{"formula": "La₃Hf₂O₄N₃", "sg": "Imm2, No. 44", "xc": "r2SCAN", "spin-orbit-corrected cohesive energy E_coh [eV per atom]": 6.92}
{"formula": "Ir(HF₂)F₄", "sg": "C2/m, No. 12", "xc": "r2SCAN+rVV10", "spin-orbit-corrected cohesive energy E_coh [eV per atom]": 3.45}